With HSE06, we obtain for ZnBeTe2(110) in I-42d (4.1 Å film) an average nearest-neighbor distance of 2.413 angstrom, a film thickness (nucleus to nucleus) of 2.768 angstrom and a shortest nearest-neighbor distance of 2.348 angstrom.